Relaxed structures from a DFT study of C on Si's site near the interface of SiO2 on the polar faces of 4H-SiC (model 3)

They can include metastable forms and reference structures, such as a clean host or a free molecule. Learned potentials proposed many of the starting structures, and made any amorphous part.

A periodic cell (C183H16O124Si237, charge -2), relaxed in HSE06:
560
Lattice="10.6704 11.089 0 -11.524 11.089 0 -0.2774 0.1456 26.3739" pbc="T T T"
C 4.113 4.509 0.558
C 3.277 7.509 0.605
C 3.685 15.59 0.647
C 2.847 18.568 0.609
C 0.031 0.058 0.748
C 1.951 2.188 0.742
C -0.972 3.022 0.732
C 1.151 5.231 0.743
C -5.59 9.636 0.703
C 5.501 9.669 0.687
C -3.497 11.874 0.687
C 7.605 11.89 0.657
C -6.5 12.614 0.702
C 4.592 12.626 0.723
C -1.399 14.104 0.746
C -4.392 14.855 0.676
C 6.694 14.856 0.696
C -1.806 5.974 0.792
C -4.793 6.707 0.792
C 6.311 6.724 0.763
C 0.333 8.181 0.799
C -2.587 8.979 0.819
C 8.509 8.966 0.837
C -8.691 10.414 0.834
C 2.401 10.426 0.844
C -0.396 11.152 0.766
C 1.524 13.281 0.77
C 0.723 16.314 0.768
C -2.231 17.059 0.815
C -0.096 19.264 0.806
Si 2.866 5.754 1.249
Si -7.814 13.852 1.213
Si 0.722 3.507 1.334
Si -2.26 4.249 1.321
Si -6.091 7.936 1.324
Si 5.011 7.96 1.301
Si -6.913 10.882 1.282
Si 4.178 10.898 1.296
Si -1.759 12.355 1.285
Si 9.338 12.362 1.271
Si -4.791 13.117 1.308
Si 6.306 13.121 1.315
Si 3.28 13.848 1.262
Si -2.681 15.333 1.328
Si -5.684 16.078 1.28
Si 5.412 16.071 1.328
Si 2.433 16.831 1.29
Si -0.11 6.465 1.365
Si -3.075 7.207 1.355
Si 2.025 8.672 1.383
Si -0.873 9.452 1.41
Si -3.923 10.179 1.378
Si 7.176 10.194 1.354
Si 0.294 14.592 1.355
Si -0.535 17.549 1.383
Si -3.5 18.293 1.373
Si 1.602 19.749 1.378
Si -1.3 20.539 1.414
Si -9.903 11.638 1.617
Si 1.19 11.642 1.634
C -7.804 13.859 3.149
C 0.744 3.505 3.226
C -2.246 4.242 3.217
C 2.885 5.737 3.166
C -3.083 7.219 3.24
C -6.092 7.942 3.217
C 5.01 7.952 3.2
C -3.932 10.163 3.249
C 7.168 10.169 3.234
C -6.931 10.89 3.198
C 4.164 10.895 3.209
C -1.798 12.369 3.209
C 9.3 12.37 3.198
C -4.8 13.114 3.199
C 6.299 13.113 3.206
C 3.291 13.854 3.186
C 0.316 14.593 3.246
C -2.674 15.329 3.223
C -5.67 16.075 3.18
C 5.428 16.071 3.216
C 2.453 16.824 3.199
C -3.512 18.306 3.249
C -0.1 6.465 3.25
C 2.037 8.675 3.268
C -0.922 9.43 3.289
C -0.527 17.554 3.265
C 1.612 19.76 3.267
C -1.347 20.521 3.291
C -9.912 11.638 3.409
C 1.184 11.638 3.425
Si 2.458 4.009 3.815
Si -3.524 5.478 3.843
Si 4.583 6.223 3.82
Si 6.722 8.44 3.849
Si -5.225 11.39 3.844
Si 5.874 11.39 3.847
Si -3.088 13.601 3.838
Si 8.01 13.603 3.836
Si 5.007 14.346 3.83
Si -6.091 14.351 3.806
Si 2.028 15.095 3.842
Si -3.954 16.565 3.837
Si 4.153 17.306 3.846
Si 0.308 1.799 3.9
Si -0.535 4.742 3.855
Si 1.609 6.949 3.863
Si -1.373 7.701 3.879
Si -4.376 8.434 3.855
Si -7.357 9.173 3.866
Si 3.741 9.175 3.862
Si 0.764 9.892 3.949
Si -2.22 10.656 3.876
Si 8.878 10.659 3.871
Si -8.181 12.144 3.874
Si 2.914 12.142 3.896
Si -0.12 12.887 3.914
Si -0.963 15.83 3.867
Si 1.181 18.039 3.881
Si -1.8 18.791 3.885
Si 0.341 20.981 3.946
C 2.463 4.005 5.719
C -0.526 4.744 5.748
C -3.52 5.478 5.737
C 4.588 6.223 5.718
C -4.377 8.431 5.746
C 6.723 8.435 5.741
C -5.224 11.387 5.737
C 5.876 11.386 5.741
C -3.087 13.605 5.734
C 8.01 13.605 5.734
C 5.016 14.346 5.728
C -6.082 14.35 5.707
C 2.035 15.094 5.743
C -3.947 16.568 5.731
C 4.159 17.308 5.739
C 0.32 1.792 5.779
C 1.612 6.956 5.755
C -1.378 7.7 5.768
C -7.358 9.177 5.759
C 3.74 9.179 5.756
C 0.759 9.907 5.82
C -2.229 10.652 5.766
C 8.869 10.652 5.763
C -8.195 12.139 5.761
C 2.902 12.138 5.78
C -0.108 12.882 5.791
C -0.952 15.834 5.76
C 1.185 18.045 5.771
C -1.803 18.79 5.774
C 0.335 20.995 5.818
Si -4.801 13.116 6.341
Si -5.658 16.077 6.338
Si 0.759 3.518 6.374
Si -2.233 4.246 6.354
Si 2.889 5.726 6.361
Si -0.095 6.469 6.38
Si -3.089 7.203 6.367
Si -6.083 7.939 6.374
Si 5.016 7.942 6.364
Si 2.041 8.674 6.404
Si -0.954 9.419 6.411
Si -3.941 10.152 6.368
Si 7.158 10.154 6.371
Si -6.926 10.898 6.377
Si 4.174 10.898 6.384
Si -9.912 11.647 6.398
Si 1.183 11.647 6.407
Si -1.811 12.377 6.383
Si 9.287 12.377 6.38
Si 6.299 13.113 6.352
Si -7.782 13.867 6.355
Si 3.315 13.866 6.376
Si 0.331 14.608 6.391
Si -2.66 15.336 6.355
Si 5.439 16.075 6.354
Si 2.461 16.813 6.383
Si -0.521 17.559 6.392
Si -3.515 18.294 6.364
Si 1.615 19.763 6.413
Si -1.379 20.51 6.413
C -2.223 4.25 8.233
C 2.886 5.729 8.248
C -3.082 7.205 8.247
C 5.015 7.939 8.249
C -4.8 13.111 8.22
C 6.298 13.109 8.233
C -7.787 13.864 8.233
C -2.648 15.341 8.233
C -5.656 16.079 8.22
C 5.436 16.076 8.237
C -3.506 18.297 8.246
C 0.765 3.516 8.26
C -0.088 6.479 8.265
C -6.086 7.935 8.259
C -9.06 8.679 8.3
C 2.037 8.681 8.289
C -0.951 9.424 8.298
C -3.939 10.143 8.252
C 7.161 10.145 8.258
C -6.933 10.894 8.256
C 4.167 10.897 8.262
C -9.916 11.647 8.29
C 1.18 11.649 8.297
C -1.805 12.373 8.256
C 9.293 12.372 8.254
C 3.309 13.864 8.255
C 0.338 14.607 8.277
C 2.458 16.816 8.271
C -0.513 17.569 8.28
C -1.376 20.514 8.302
Si -3.939 3.755 8.833
Si -4.364 14.845 8.823
Si -0.104 0.063 8.93
Si 2.045 2.287 8.906
Si -0.947 3.005 8.867
Si 4.158 4.492 8.866
Si 1.182 5.243 8.895
Si -1.794 5.982 8.873
Si -4.787 6.714 8.866
Si 6.312 6.717 8.857
Si 3.311 7.444 8.906
Si 0.332 8.198 8.937
Si -2.652 8.917 8.916
Si -5.65 9.659 8.879
Si 5.449 9.663 8.883
Si -8.636 10.407 8.914
Si 2.461 10.409 8.912
Si -0.531 11.15 8.93
Si -3.513 11.873 8.854
Si 7.587 11.875 8.866
Si -6.516 12.628 8.857
Si 4.58 12.629 8.876
Si 1.617 13.376 8.925
Si -1.374 14.095 8.873
Si 3.727 15.579 8.896
Si 0.756 16.333 8.917
Si -2.221 17.073 8.878
Si 2.882 18.53 8.926
Si -0.095 19.29 8.948
Si -3.077 20.009 8.921
C -0.944 2.995 10.741
C -3.935 3.756 10.691
C -4.778 6.716 10.739
C -3.516 11.859 10.722
C 7.584 11.863 10.737
C -6.522 12.624 10.733
C -1.371 14.084 10.748
C -4.356 14.847 10.682
C -7.369 15.579 10.747
C -5.201 17.81 10.729
C -0.109 0.072 10.839
C 1.178 5.246 10.783
C -1.775 5.986 10.752
C 3.303 7.441 10.804
C 0.339 8.212 10.849
C -2.64 8.905 10.822
C -5.651 9.65 10.759
C 5.447 9.658 10.765
C -8.638 10.413 10.805
C 2.46 10.419 10.799
C -0.537 11.157 10.835
C 4.571 12.629 10.756
C -9.472 13.383 10.808
C 1.622 13.384 10.83
C 3.718 15.578 10.788
C 0.752 16.337 10.812
C -2.201 17.078 10.758
C 2.873 18.525 10.831
C -3.065 20 10.832
C -0.088 19.306 10.866
Si -2.215 4.25 11.296
Si -5.222 4.987 11.304
Si -4.797 13.113 11.264
Si 6.299 13.114 11.284
Si -2.639 15.34 11.299
Si -5.645 16.079 11.282
Si 0.744 3.522 11.392
Si 2.879 5.705 11.429
Si -3.071 7.159 11.429
Si -6.071 7.92 11.386
Si 5.025 7.924 11.375
Si -3.939 10.139 11.376
Si 7.157 10.144 11.391
Si -6.918 10.896 11.379
Si 4.173 10.9 11.395
Si -9.913 11.659 11.434
Si 1.183 11.655 11.443
Si -1.855 12.384 11.421
Si 9.247 12.391 11.435
Si -7.752 13.871 11.441
Si 0.314 14.612 11.412
Si -3.498 18.252 11.428
Si -0.082 6.479 11.452
Si -9.044 8.705 11.491
Si 2.054 8.711 11.467
Si -0.946 9.438 11.505
Si 3.336 13.866 11.486
Si 2.447 16.796 11.482
Si -0.51 17.574 11.464
Si -1.372 20.536 11.519
C -2.188 4.26 13.106
C -5.24 4.993 13.115
C -4.801 13.092 13.069
C 6.294 13.092 13.09
C -2.611 15.352 13.117
C -5.661 16.087 13.092
C 5.03 7.888 13.242
C -3.952 10.113 13.246
C 0.721 3.532 13.26
C 2.876 5.68 13.346
C -3.065 7.11 13.347
C -6.065 7.886 13.254
C 7.144 10.117 13.264
C -6.893 10.892 13.258
C 4.194 10.896 13.275
C -9.909 11.696 13.314
C 1.178 11.69 13.323
C -1.913 12.396 13.34
C 0.283 14.621 13.286
C -3.492 18.203 13.346
C -0.054 6.488 13.369
C -9.009 8.739 13.421
C 2.085 8.746 13.377
C 9.197 12.406 13.366
C -7.71 13.876 13.4
C 2.439 16.775 13.438
C -0.485 17.59 13.38
C -0.943 9.462 13.45
C 3.371 13.867 13.473
C -1.364 20.566 13.479
Si 4.623 6.144 13.822
Si -4.351 8.354 13.83
Si 6.74 8.353 13.832
Si -5.186 11.431 13.761
Si 5.901 11.432 13.782
Si -0.19 12.898 13.839
Si -3.239 13.752 13.84
Si 0.255 1.825 13.85
Si -2.81 2.671 13.854
Si -0.582 4.756 13.881
Si -3.554 5.268 13.865
Si 3.856 9.169 13.947
Si -8.148 12.126 13.895
Si -5.869 14.401 13.854
Si 5.229 14.398 13.891
Si -1.01 15.862 13.888
Si -3.986 16.362 13.857
Si 4.211 17.233 13.867
Si 2.417 3.933 13.97
Si 1.681 7.007 13.961
Si -1.375 7.686 14.001
Si -7.231 9.172 13.951
Si -2.313 10.662 13.981
Si 8.778 10.677 14.009
Si 2.928 12.101 13.962
Si 1.962 15.008 14.047
Si 1.228 18.104 14.037
Si -1.808 18.785 14.006
Si -10.28 10.015 14.065
Si 0.799 9.998 14.054
C -3.926 3.744 15.091
C -4.364 14.828 15.074
O 4.788 5.912 15.426
O -5.038 11.663 15.371
O 6.035 11.664 15.393
O -0.372 13.004 15.44
O 0.146 1.95 15.461
O -0.927 4.729 15.486
O -6.236 5.942 15.471
O 1.977 7.232 15.538
H -1.397 7.66 15.479
O 6.707 8.214 15.45
O -4.388 8.252 15.45
O -8.065 11.933 15.513
O -1.337 15.943 15.512
H -1.836 18.754 15.486
O 2.161 3.658 15.593
O -6.856 9.157 15.575
O 4.255 9.163 15.564
O -2.627 10.666 15.61
O 8.456 10.697 15.638
O 2.965 11.848 15.575
O 0.952 10.239 15.69
O -10.068 10.284 15.705
O 1.615 14.728 15.666
O 1.341 18.333 15.667
H -3.91 3.752 16.176
H -4.37 14.823 16.158
Si -3.964 11.092 16.442
Si 1.122 2.734 16.489
Si -5.541 8.741 16.477
Si 5.552 8.721 16.47
Si 7.109 11.117 16.476
Si 0.577 13.743 16.519
Si 1.903 11.211 16.646
Si -9.098 11.293 16.582
Si 4.605 6.023 17.022
Si -0.563 4.948 17.07
O 0.432 6.174 17.144
Si 1.848 6.846 17.112
Si -1.014 15.995 17.099
Si 4.284 17.132 17.077
O 6.315 9.92 17.248
Si 1.432 17.88 17.225
O -4.796 9.951 17.251
O 1.237 12.532 17.311
O -9.748 12.598 17.299
O 3.073 5.831 17.445
O 5.161 7.495 17.442
O 0.265 3.615 17.505
O -5.898 7.542 17.486
O -3.571 12.25 17.471
O 7.481 12.289 17.498
O -0.422 14.549 17.5
O 0.146 17.006 17.463
O 2.737 16.99 17.458
O -6.084 15.931 17.711
O -8.379 10.57 17.818
O 5.064 15.959 17.811
O 2.506 10.439 17.894
O -1.773 5.268 18.043
O -2.188 16.591 18.046
O 1.995 8.046 18.116
O 1.392 18.956 18.43
Si -3.923 12.771 18.938
O -4.51 14.271 18.871
Si 2.435 9.294 19.027
Si 7.116 12.771 18.992
O 6.523 14.262 19.034
Si -5.828 15.171 19.103
Si 5.212 15.198 19.251
Si -8.538 10.58 19.434
O -1.015 18.751 19.438
Si -1.496 6.007 19.544
O -7.072 14.232 19.517
Si -1.873 17.358 19.47
O 3.929 9.055 19.598
O 6.063 11.728 19.638
O 3.934 14.34 19.648
O -0.336 6.992 19.714
O -5.012 11.819 19.679
Si 0.479 19.338 19.729
O -3.01 6.613 19.839
O -9.96 9.862 19.816
O -2.558 12.78 19.797
O -7.287 9.673 19.936
O 8.491 12.714 19.859
O -8.525 12.078 20.074
O -3.32 17.713 20.069
O 2.584 12.041 20.248
O -5.558 16.269 20.248
O 1.388 9.337 20.275
O -5.208 5.262 20.36
O -1.05 16.289 20.375
O -1.274 4.64 20.48
O -5.227 7.918 20.527
Si -4.325 6.567 20.719
O 5.965 7.792 20.705
Si -7.73 13.351 20.712
Si 3.351 13.252 20.787
Si -4.728 17.524 20.824
Si 4.711 8.782 20.973
Si -6.322 8.981 21.044
Si 5.71 11.655 21.231
O 0.928 18.78 21.192
Si -5.29 11.766 21.288
C 1.032 8.7 21.405
Si -2.514 12.865 21.404
Si 8.535 12.549 21.458
O 5.271 10.148 21.613
O -6.558 12.707 21.636
O -8.595 14.365 21.623
O -5.548 10.237 21.746
O 4.711 12.815 21.654
O -2.145 14.366 21.84
Si -1.132 15.621 21.844
O 9.641 11.459 21.934
O 2.619 14.236 21.897
Si -0.948 4.19 21.961
O 2.255 5.904 22.018
O 3.732 8.045 22.024
O 0.051 9.028 22.008
O -1.459 11.837 22.032
O 7.119 11.977 21.987
O -3.984 12.438 21.972
O -7.298 8.196 22.062
O 2.333 16.847 22.144
O -1.751 2.813 22.221
O -3.915 6.427 22.294
Si 2.24 7.504 22.339
Si 2.039 18.416 22.317
O 0.587 3.948 22.436
O -4.419 17.165 22.373
Si 2.136 4.368 22.53
O 0.279 15.231 22.47
Si 1.883 15.38 22.671
O -1.809 16.726 22.808
O -1.539 5.264 23.008
O -2.462 9.737 23.298
O -2.621 20.488 23.321
Si -2.876 6.008 23.433
Si 9.508 10.899 23.428
Si -1.629 11.112 23.448
Si -3.258 16.928 23.448
O 1.611 18.708 23.897
O 1.957 7.7 23.968
O 2.737 4.316 24.071
O -11.228 11.044 24.117
O -0.174 11.08 24.146
O -2.336 7.313 24.214
O 2.198 15.363 24.289
Si -3.012 8.734 24.424
O 8.525 11.708 24.421
O -3.125 18.202 24.408
O 6.448 8.785 24.506
O -2.519 12.013 24.478
O -3.581 15.73 24.463
Si -3.477 19.746 24.464
O -3.608 5.147 24.579
O -4.609 8.526 24.608
O -6.187 15.382 24.584
O -7.102 9.073 24.721
O 3.942 9.181 24.709
O -5.082 11.001 24.678
O 5.836 11.255 24.724
O -4.632 13.416 24.728
O 6.924 13.625 24.673
O 4.765 15.048 24.694
O 4.071 6.49 24.757
O 3.691 17.465 24.804
Si 3.918 4.899 25.038
Si -7.901 7.699 25.071
Si 3.157 7.801 25.072
Si 3.467 15.885 25.148
Si -5.674 9.605 25.228
Si 5.351 9.778 25.197
Si -3.955 12.052 25.205
Si 7.157 12.117 25.161
Si -4.769 14.927 25.192
Si 6.293 14.99 25.212
Si -10.709 11.493 25.562
Si 0.38 11.506 25.577
O 1.356 1.976 25.717
O 0.931 13.072 25.748
O -2.534 9.41 25.814
O -9.359 10.566 25.803
O 1.727 10.573 25.815
O -2.922 20.383 25.831
H -1.221 3.194 26.008
H 0.812 5.372 26.02
H 6.06 6.888 26.042
H -6.756 12.734 25.979
H 4.311 12.758 26
H -1.638 14.274 26.023
H 0.403 16.448 26.044
H -2.059 6.146 26.076
H -5.049 6.842 26.073
H 0.06 8.342 26.076
H -2.484 17.229 26.1
H -0.373 19.42 26.084
